Computed values

RPBE//rev-vdW-DF2 run on reaction Ni(acac)2(g) + SiH2Cl2(g) → NiSi(s) + 3 C2H2(g) + 4 CO(g) + 4 H2(g) + 2 HCl(g), acac: acetylacetonate (remark: this method missed its lab check, putting depositions too far uphill) finished: reaction energy (electronic) = 12.12 eV, ΔG_rxn (200 °C, each gas at 1 bar) = 3.07 eV, ΔG_rxn (300 °C, each gas at 1 bar) = 1.48 eV, ΔG_rxn (400 °C, each gas at 1 bar) = -0.11 eV
r2SCAN ΔSCF on r2SCAN+rVV10 geometries run on clean Si(100)-p(2×2) surface with asymmetric dimers, Cl atom (in BCl2; bonded to B; one of 2 alike) of reacted BCl3 (split into BCl2 (on Si) and Cl (on Si)), coverage 0.85 per nm² (remark: not checked against measurements; other products may be lower) finished: ΔE_B(Cl 2p3/2) relative to B-bonded Cl in BCl3 gas = -1.85 eV, initial-state contribution to the Cl 2p3/2 core-level shift relative to Cl bonded to B in gas-phase BCl3 = 0.11 eV, screening term in ΔE_B(Cl 2p3/2) relative to B-bound Cl in BCl3(g) = -1.96 eV
r2SCAN+rVV10 run on Mo(110) surface, no adsorbates or surface termination groups, reaction Hf(NMe2)4 → Hf(NMe2)3* + NMe2* (dissociative adsorption), 1.12 nm² cell (remark: the saddle covers only a later part of the step) finished: zero-point energy correction to the activation energy from the adsorbed state = -0.03 eV, zero-point vibrational contribution to the energy of the activated complex, relative to the separated reactants = -0.04 eV
LC-ωPBE-D3(BJ)/SMD//B3LYP-D4 run on aqueous cleavage of the Si-N bond of SiF3-NHSiH3 (a cluster model of silicon nitride) by NH2OH (by its O), 3 further explicit waters, etchant at 1 mol/L, associative path (remark: this method missed its lab check) finished: Gibbs free energy change at 25 °C from the separated reactants to transition state 4 (H-transfer step) = 6.7 kJ mol⁻¹, free energy ΔG of the fourth reaction intermediate referenced to infinitely separated reactants (adduct, 25 °C) = -20.6 kJ mol⁻¹, ΔG(INT5, adduct) at 25 °C relative to separated reactants = -46.8 kJ mol⁻¹, ΔG(TS6, Si–N cleavage) vs. separated reactants at 25 °C = -22.0 kJ mol⁻¹, Gibbs free energy change from the separated reactants to the product complex at 25 °C = -42.9 kJ mol⁻¹
LAK on r2SCAN geometries run on 7.6×10²⁰ cm⁻³ B-doped SiC (polytype 3C, F-43m, C-site dopant fraction 1.56%), periodic array of neutral dopants, at the undoped r2SCAN lattice, no spin-orbit coupling (remark: not checked against measurements; its carriers are neither clearly free nor bound; the valence band edge is ill-defined) finished: doping-induced valence-band-edge shift ΔE_v for the lowest split component (minority spin) = -0.182 eV, minority-spin spectral weight of the lowest level of the split valence band edge = 51 %, doping-induced valence-band-edge shift ΔE_v for the second-lowest split component (minority spin) = 0.340 eV, host VBM character of the second-lowest VBM-derived minority-spin level = 48 %
rev-vdW-DF2 run on SiHI2 adsorbed on Si-terminated t-WSi2(112) (remark: this method missed its lab check; some starts fell apart, so it may be short-lived) finished: formation energy w.r.t. HI(g) + SiH4(g) + H2(g) = -2.70 eV
PBE0-D3(BJ) run on gas-phase reaction Hf(OtBu)4 → Hf(OtBu)3 + OtBu finished: r(Hf-O), leaving ligand, reactant geometry = 1.918 angstrom, summed Wiberg-Mayer bond order to the departing ligand = 0.97, k_rel (relaxed force constant) of the bond undergoing dissociation = 389 N/m, q_Bader(leaving ligand) in the reactant = -0.67 e, electronic dissociation energy to frozen fragments = 517 kJ mol⁻¹
r2SCAN run on In-Zn-O in the amorphous phase (In:Zn at. ratio 1:3), O atom (bonded to 2 In and 2 Zn; 3.65 Å from the defect) at an O vacancy holding one H (charge -1; as H on metal; the missing O was bonded to 4 Zn; nearest metals Zn at 1.3 Å, Zn at 1.7 Å, Zn at 1.7 Å, Zn at 2.8 Å and In at 3.3 Å) (remark: not checked against measurements; a learned potential made the glass; it may ionize in a larger cell; metals trap two of the electrons, and in HSE06 such forms are almost never as stable as charge +1; includes a lasting rearrangement of the glass; without the cell's charged background, about 0.2 eV higher per unit of positive charge; with the core hole its sign may differ) finished: initial-state oxygen 1s core-electron binding energy minus its mean value in the film without defects = -0.19 eV, defect-induced initial-state shift in the O 1s binding energy of the same atom = 0.02 eV